Simulation summary

## Bi$_2$NiSc in P4/nmm, with the lattice vectors of GdNiBi$_2$
r2SCAN results
density of states within about 0.2 eV of the Fermi level: 0.595 states/eV per atom

## CoTiGe in P$\bar{6}$2m, -0.8% uniaxial deformation along [0001]
r2SCAN results
density of states within about 0.2 eV of the Fermi level: 0.595 states/eV per atom
spin polarisation near the Fermi level: 16.81 %
largest spin moment on one atom: 0.561 μB

## AlCu$_3$Co$_4$ in Cm
LDA (VWN) results
density of states within about 0.2 eV of the Fermi level: 1.053 states/eV per atom
spin polarisation near the Fermi level: -55.82 %
largest spin moment on one atom: 1.410 μB

## Ni$_2$PtCoSi$_4$ in I4mm
mTASK results
density of states within about 0.2 eV of the Fermi level: 0.251 states/eV per atom

## In$_5$N$_2$Sb$_3$ in Cm
r2SCAN results
density of states within about 0.2 eV of the Fermi level: 0.123 states/eV per atom

## GaPd$_5$Zr in P4/mmm, -2% uniaxial deformation along [001]
HSE06 results
density of states within about 0.2 eV of the Fermi level: 0.146 states/eV per atom
uniaxial stress, positive in tension: -3.138 GPa

## Ni$_2$CeP$_2$ in I4/mmm
r2SCAN-L results
remark: doubtful: the average over energy may be far from the value at the Fermi level itself, and can even change the other way
density of states within about 0.2 eV of the Fermi level: 1.159 states/eV per atom

## GaZnNi$_4$Hf$_2$ in P$\bar{3}$m1, uniaxial strain ∥ [1$\bar{1}$00]: +1.6%, transverse dimensions constant
PBEsol results
density of states within about 0.2 eV of the Fermi level: 0.645 states/eV per atom
energy relative to the unstrained cell: 2.551 meV/atom
uniaxial stress, positive in tension: 3.984 GPa

## AgSbTe2 in Cmmm, on the lattice of AuSbTe2
AM05 results
density of states within about 0.2 eV of the Fermi level: 0.408 states/eV per atom

## CdAsI in P2$_1$/m, -3% (001) biaxial strain
TASK results
density of states within about 0.2 eV of the Fermi level: 0.156 states/eV per atom

## Ni$_3$PtCo$_4$ in C2/m, -2.25% (100) biaxial strain
PBEsol results
density of states within about 0.2 eV of the Fermi level: 1.088 states/eV per atom
spin polarisation near the Fermi level: -68.98 %
largest spin moment on one atom: 1.803 μB
energy relative to the unstrained cell: 20.70 meV/atom
mean in-plane stress, positive in tension: -13.17 GPa

## GaRu$_2$La$_2$Si in P4mm, with the lattice vectors of La$_2$Ru$_2$SnSi
OFR2 results
density of states within about 0.2 eV of the Fermi level: 0.844 states/eV per atom

## Zn$_2$Nb$_3$ in I4/mmm, with the lattice vectors of Nb$_3$Au$_2$
r2SCAN results
density of states within about 0.2 eV of the Fermi level: 0.755 states/eV per atom

## TiCr2S6 in C2/m
r2SCAN+SOC results
density of states within about 0.2 eV of the Fermi level: 0.404 states/eV per atom
largest spin moment on one atom: 2.720 μB
largest orbital moment on one atom, in size: 0.018 μB

## Ga$_4$CuRu$_5$ in P4/mmm
GAM results
density of states within about 0.2 eV of the Fermi level: 1.144 states/eV per atom

## Al$_6$Cu in I4/mmm, -0.75% (001) biaxial strain
WC results
density of states within about 0.2 eV of the Fermi level: 0.357 states/eV per atom